Computed values

[r2SCAN+rVV10] Au4MoTe4 (Pca21): magnetic moment = 0.00 μB per atom
[r2SCAN] HfN5NiY3 (P-1): magnetic moment = 0.00 μB per atom
[r2SCAN] MoN4Zn4 (P21/c): magnetic moment = 0.00 μB per atom
[HSEsol] Bi4Ni3Th3 (I-43d): volume = 22.6 Å³ per atom